Computed values

With LDA, we obtain for UPdIn (P-62m) a volume of 20.2 Å³ per atom.